At the r²SCAN level, N-vacancy defect near the interface between SiO2 and GaN(1-100) (depth 1.7 Å in GaN from interface 1, 4 Ga nearest neighbours) (remark: one site in one model; one charge is only metastable; the defect moves or rebonds away from this site; its rebonding leaves an atom further out short of a bond; the same calculation in HSE06 missed its lab check) shows a trap energy E_T − E_V for the +2/+1 transition, with respect to the GaN valence band of -0.24 eV.
At the rev-vdW-DF2 level, the reaction O3* → O2* + O* on Rh(211) precovered with 7.5 O per nm² (1.07 nm² cell) (remark: this method missed its lab check on clean surfaces' barriers; the layer rearranges into a higher form than its reference, and a lower one may exist; any barrier to entering the layer is left out; no saddle, as the path falls straight to the products; the top lies below the separated reactants or products) shows a barrier along the proposed path, relative to the gas-phase reactant of -2.04 eV.
According to HSE06 on r2SCAN+rVV10 geometries, charge-compensated Ho-doped tetragonal ZrO2 (P42/nmc) with Ho on 18.8% of cation sites and vacancies on 4.69% of O sites (relaxed lattice parameters and positions (zero stress), one Zr26Ho6O61 SQS, no configurational averaging) (remark: not checked against measurements; the polar phase is strongly distorted; a more distorted form of the stress-free polar phase is lower; nearer to cubic than to tetragonal; 4f levels left out) has a ΔE_HOMO relative to the polar Pca2_1 phase, aligned at the anions of 0.04 eV and a ΔE_C relative to the polar Pca21 phase (aligned at the anions) of 0.43 eV.
According to r2SCAN+rVV10, ZB AlN containing 4.17% indium and 4.17% lutetium (cation basis) (relaxed lattice parameters and positions (zero stress), one Al44In2Lu2N48 SQS, no configurational averaging) has an average Bader charge of Al of 2.49 e, an average Bader charge of Lu of 1.91 e, an average Bader charge of In of 1.51 e and an average Bader charge of N of -2.42 e.
According to r²SCAN, vacancy-mediated migration of Os in tetragonal copper dialuminide [I4/mcm, #140] (replacing aluminum, with an aluminum-site vacancy as its partner) has a net atomic charge of Os from Bader analysis, lowest-energy state of -2.60 e, a local magnetic moment on Os in the most stable configuration of 0 μ_B, a ΔV_rel (ground state) of -9.0 Å³, a d_min(Os-Al) in the lowest-energy configuration of 2.47 Å and a d_min(Os-Cu) in the lowest-energy configuration of 2.71 Å.
According to HISS + one-dimensional multiphonon theory with HSE06 coupling, N on O's site next to a vacancy of O in monoclinic HfO2 [P21/c] (on the O site with 3 Hf neighbours at a mean 2.08 Å and the O site with 3 Hf neighbours at a mean 2.08 Å, net spin 1 μB at charge +2 and 0 μB at charge +1, in a metastable form at charge +1) (remark: one charge is never the lowest (negative U); the host also self-traps holes; such values missed their lab check badly, and real capture can be far faster) has a σ_p (direct multiphonon, 300 K, q = +1) of 1.4e-20 cm².
At the optB86b-vdW on r2SCAN geometries level, solute W atoms in cubic silver [Fm-3m, #225] (remark: the same calculation in r2SCAN missed its lab check on differences between solutes) shows an equilibrium activation enthalpy of vacancy-assisted diffusion, with its most stable site as the zero of energy of 2.21 eV.
At the r2SCAN+rVV10 level, Zr(NMe2)4 adsorbed on bare hexagonal La2O3(0001) (coverage 0.83 per nm², intact) shows a net Bader charge of the adsorbate of -0.05 e and an adsorption-induced vacuum level shift of -0.08 eV.
According to r2SCAN ΔSCF on r2SCAN+rVV10 geometries, a C atom (bonded to H and 2 C, and to 2 Mo of the surface) of intact adsorbed NiCp2 on bare (110)-oriented molybdenum surface (adsorption density 0.89 nm⁻²) (remark: its lab check passed, but had no case like this; partly dissociated, with a bond stretched by over 18%; at best metastable, as a reacted form is lower) has an E_B(C 1s) (E_F = 0, calibrated to one experimental line) of 284.09 eV.
At the r2SCAN+rVV10//rev-vdW-DF2 level, the reaction Ru(EtCp)2* → Ru(cyclo[C(CHCH3)CHCHCHCH])(EtCp)* + H* on Al-terminated RuAl(100) precovered with 13.6 H per nm² (lateral cell area: 1.61 nm²) (remark: the same calculation in rev-vdW-DF2 missed its lab check on clean surfaces' barriers) shows a barrier height from the adsorbed reactant to the transition state of 1.56 eV.
At the LAK on r2SCAN geometries level, an H atom (neighbours Zn at 1.66 Å (which has 4 O), Zn at 1.67 Å (3 O); nearest O at 2.50 and 2.58 Å) at an O vacancy holding one H (charge +1; as H on metal; the missing O was bonded to 5 Zn; nearest metals Zn at 1.9 Å, Zn at 2.0 Å, Zn at 2.1 Å, Zn at 2.4 Å and Zn at 2.5 Å) in amorphous In-Zn mixed oxide with a molar In-to-Zn ratio of 1:2 (remark: such values missed their lab check, which had only other elements; a learned potential made the glass) shows a NQCC C_Q for ²H of 0.064 MHz and a η (EFG) of 0.41.
According to rev-vdW-DF2, SiH3N(CH3)2 adsorbed on Si-terminated tetragonal WSi2(112) precovered with 4.0 N(CH3)2 per nm² (1.24 nm² cell) (remark: this method missed its lab check on clean surfaces) has an E_ads (negative if bound) of -0.38 eV.
At the RPBE on rescaled rev-vdW-DF2 geometries level, H diffusion into the Sc-terminated ScSi(010) surface (c < a < b setting, H overlayer of 10.3 nm⁻² (6/cell), least-bound adatom moving from its lowest-energy surface site to its lowest-energy site at depth ≤ 2.15 Å, the rest remaining on the surface) (remark: not checked against measurements) shows a zero-point-exclusive overall barrier height of 0.99 eV.
According to r2SCAN+rVV10 on r2SCAN geometries, an extra Sn atom in hydrogenated amorphous carbon (a-C:H) with 36% H (charge 0, mean over cells) (remark: not checked against measurements; the glass is a bond-switching model; a lower path may be missing) has an E_m for migration 10 Å away from the lowest-energy site of 2.76 eV.
At the DD-PBE0 on HSE06 geometries level, a complex of Mg on the Al site and Si on the Al site in theta-aluminum oxide [C2/m, #12] (charge +1, spin 1/2, on the Al site with 4 O at a mean 1.77 Å and the Al site with 6 O at a mean 1.93 Å, about C1 symmetry, nucleus: O with 3 Al at 1.76 to 1.89 Å, 2.96 Å from the atom with the most spin) (remark: HSE06, which gave the structure, may spread the hole too far) shows a ¹⁷O hyperfine coupling (A_xx + A_yy + A_zz)/3 of -4.96 MHz, an electron–nuclear dipolar coupling constant T for ¹⁷O (A∥ = A_iso + 2T) of -4.45 MHz, an e²qQ/h for ¹⁷O of 2.64 MHz and a net unpaired spin inside the atomic Voronoi polyhedron of 0.022 electrons.
According to HSE, Ti on the In site in zinc blende indium phosphide [F-43m, #216] (net spin moment: 0 μB for charge +1, 1 μB for charge 0) has an ε(+1/0) − E_v of 0.59 eV and a donor ionization energy (+1/0) of 0.76 eV. Experiment gives InP (F-43m) a defect level below the conduction band of 0.63 eV (for Ti, donor, substitutional, DLTS).
According to r2SCAN+rVV10, a single Ni atom adsorbed on Pt(111) has a minimum adatom–Pt distance in the ground-state adsorption geometry of 2.43 Å, a h_ad at the global-minimum site (zero at the clean surface's outermost atom) of 1.82 Å, a net atomic charge from Bader analysis at the most stable site of 0.52 e, an absolute Hirshfeld spin moment of the adatom at its most stable site of 1.28 μ_B and an energy in the hcp hollow less that in the fcc hollow of 0.026 eV.
According to rev-vdW-DF2//r2SCAN+rVV10, the reaction Ni(py)* + pyridine(g) → Ni(py)2* (py = pyridine) at a top Ni atom (originally bonded to 5 F) on (110)-oriented NiF2 surface (A = 1.20 nm² per surface cell) (remark: not checked against measurements; a state may be metastable; its electronic state is in doubt) has a ΔE_uptake of the ligand of -0.50 eV.
According to G0W0@ωB97X-D3(BJ)//ωB97X-D3(BJ), gaseous SbF4 (name: antimony tetrafluoride) (remark: not checked against measurements) has a binding energy of the occupied level numbered 7 from the HOMO, degenerate sets counted once of 18.1 eV, a binding energy of the occupied level numbered 8 from the HOMO, degenerate sets counted once of 20.7 eV, a binding energy of the occupied level numbered 9 from the HOMO, degenerate sets counted once of 21.3 eV, a binding energy of the occupied level numbered 10 from the HOMO, degenerate sets counted once of 36.4 eV, a binding energy of the occupied level numbered 11 from the HOMO, degenerate sets counted once of 37.3 eV and a binding energy of the occupied level numbered 12 from the HOMO, degenerate sets counted once of 37.9 eV.
According to HSE, Ge on Ga's site next to Zn on Ga's site in beta-Ga2O3 [C2/m] (charge +1, spin 1/2, on the Ga site with 4 O at a mean 1.84 Å and the Ga site with 4 O at a mean 1.84 Å, about C1 symmetry, nucleus: Ga with 4 O at 1.82 to 1.87 Å, 3.23 Å from the atom with the most spin) (remark: the isotropic part lacks core polarization) has an A_iso(⁶⁹Ga) of -25.8 MHz and a ⁶⁹Ga anisotropic hyperfine parameter b (A∥ = a + 2b) of 0.55 MHz.
At the HSE level, an interface-adjacent H interstitial at the coherent Al0.25Ga0.75As/GaAs(001) heterointerface (GaAs side of interface 2 at 7.0 Å, 1 As + 1 Ga bonded (q = +1) and 1 Ga bonded (q = -1)) (remark: one site in one model; this method missed its lab check) shows an isotropic As-75 hyperfine coupling constant of the atom with the largest spin density, charge state 0 of 304.0 MHz.
According to HSE, polar Pca2₁ HfO2 with cation-site fractions of 6.25% Ba and 12.5% Nb (no applied stress, random alloy modelled by one Hf26Nb4Ba2O64 SQS, single-domain, axis convention: 1 the longest axis, 3 parallel to P on the fluorite-referenced branch) (remark: not checked against measurements) has an elastic tensor component C44 of 88 GPa, an elastic tensor component C55 of 62 GPa and an elastic tensor component C66 of 101 GPa.
At the r2SCAN+rVV10 level, a loss peak (mostly the O-H stretch of weakly hydrogen-bonded OH bonded to Ga and W) in the infrared difference spectrum (after less before, reacting groups only, field normal to the surface, 20 cm-1 line width) of the step O-H* + O-WF5* → (O)2WF4* + HF (earlier: WF6 binds at O-H and loses F as HF) on amorphous InGaZnO4 with 6.9 OH per nm² (1.2 nm² cell) (remark: not checked against measurements; one small patch, and a learned potential made the glass; the product may have lower forms) shows a loss of infrared intensity per cell, expressed as that of a single line of equal height of 89 km/mol.
According to DD-RSH-CAM, K on Al's site in Al7BN8 [Cm] (an ordered alloy, on the 4b site with 4 N neighbours at a mean 1.90 Å) (remark: a further charge may be stable) has a most positive thermodynamically stable charge state of 4 e.